r²SCAN run on LaY3Ni8 [R3m] finished: stiffness coefficient c11 = 191 GPa, stiffness coefficient c12 = 92.7 GPa, stiffness coefficient c13 = 87.3 GPa, stiffness coefficient c33 = 194 GPa, stiffness coefficient c44 = 41.7 GPa, stiffness coefficient c14 = -8.7 GPa
r²SCAN run on Cu3(TeO3)Cl3 [P-1] finished: stiffness coefficient c11 = 80.1 GPa, stiffness coefficient c12 = 29.6 GPa, stiffness coefficient c13 = 18.8 GPa, stiffness coefficient c22 = 77.4 GPa, stiffness coefficient c23 = 22.2 GPa, stiffness coefficient c33 = 64.0 GPa
r2SCAN+rVV10 run on WMoS4 [Amm2] (remark: elastically unstable) finished: stiffness coefficient c44 = -7.9 GPa, stiffness coefficient c55 = 90.9 GPa, stiffness coefficient c66 = 24.5 GPa
r²SCAN run on BaSr6Ir [C2/c] finished: stiffness coefficient c44 = 7.5 GPa, stiffness coefficient c55 = 6.5 GPa, stiffness coefficient c66 = 5.8 GPa, stiffness coefficient c15 = -3.4 GPa, stiffness coefficient c25 = 1.0 GPa, stiffness coefficient c35 = 2.1 GPa
r2SCAN+U run on Ca2Fe2Si5O14(OH) [P-1] finished: stiffness coefficient c24 = 3.8 GPa, stiffness coefficient c25 = 1.6 GPa, stiffness coefficient c26 = 6.0 GPa, stiffness coefficient c34 = 16.2 GPa, stiffness coefficient c35 = 11.0 GPa, stiffness coefficient c36 = 7.7 GPa
r²SCAN run on anduoite (ruthenium diarsenide) finished: stiffness coefficient c11 = 329 GPa, stiffness coefficient c12 = 101 GPa, stiffness coefficient c13 = 107 GPa, stiffness coefficient c22 = 397 GPa, stiffness coefficient c23 = 41.9 GPa, stiffness coefficient c33 = 266 GPa
r2SCAN+U run on Ca5Co3Si4O16 [P-1] finished: stiffness coefficient c45 = -0.4 GPa, stiffness coefficient c46 = -2.6 GPa, stiffness coefficient c56 = -1.1 GPa
r²SCAN run on Y3PtIn3Ge2 [P-62m] finished: stiffness coefficient c11 = 115 GPa, stiffness coefficient c12 = 73.9 GPa, stiffness coefficient c13 = 56.4 GPa, stiffness coefficient c33 = 154 GPa, stiffness coefficient c44 = 59.6 GPa
r²SCAN run on Sr3Pt7Zn2 [R-3m] finished: stiffness coefficient c11 = 213 GPa, stiffness coefficient c12 = 92.3 GPa, stiffness coefficient c13 = 87.8 GPa, stiffness coefficient c33 = 224 GPa, stiffness coefficient c44 = 48.0 GPa, stiffness coefficient c14 = 7.7 GPa
r²SCAN run on NbRh2Ir [P4/mmm] finished: stiffness coefficient c11 = 474 GPa, stiffness coefficient c12 = 218 GPa, stiffness coefficient c13 = 199 GPa, stiffness coefficient c33 = 477 GPa, stiffness coefficient c44 = 214 GPa, stiffness coefficient c66 = 219 GPa
r²SCAN run on SrCa2Ag4 [Immm] finished: stiffness coefficient c44 = 20.4 GPa, stiffness coefficient c55 = 16.2 GPa, stiffness coefficient c66 = 22.5 GPa
r²SCAN run on Sc2Ga5Al [Pbam] finished: stiffness coefficient c11 = 151 GPa, stiffness coefficient c12 = 58.9 GPa, stiffness coefficient c13 = 45.6 GPa, stiffness coefficient c22 = 152 GPa, stiffness coefficient c23 = 44.7 GPa, stiffness coefficient c33 = 159 GPa